First-principles data

formula & symmetry & system & theory & remark & substitutional energy [eV] \\
\hline
ClCu$_3$S$_3$Te & R3m & Se$_\text{Cl}$ center, under +0.8% of biaxial strain in the (0001) plane, 1 in 4 & WC & doubtful: it includes the strain energy of another functional's geometry & 1.47 \\